First-principles data

With r2SCAN on r2SCAN+rVV10 geometries, we obtain for a vacuum-separated HfO2 (-111) slab containing 6 cation layers and constructed from the monoclinic structure (space group P21/c) (Hf-site Nd doping in the second metal layer, 2 Nd and 1 vacant O site per 44 Å² of film, uncapped) (remark: not checked against measurements) a solution energy (taking up hexagonal Nd2O3 and giving off monoclinic HfO2) of 0.655 eV per Nd and a dopant-induced shift in the vacuum-level step ΔE_vac (dopant side minus far side) of 0.08 eV.